Computed values

Ta4Mo5 (space group P-3m1, #164) by GGA-PBEsol → ρ(300 K) 5 μΩ cm
LiVCoAl (space group F-43m) by revPBE0 → highest Gamma-point phonon wavenumber of the calculated cell 549.4 cm⁻¹
dipotassium pentafluoroaluminate (space group P4/mmm, #123) by r2SCAN+D3(BJ)-ATM (remark: without LO-TO splitting) → highest-frequency Γ mode without LO–TO splitting 641 cm⁻¹
BeMgSnSiP4 (space group I-4) by GGA-PBEsol → bulk modulus 76 GPa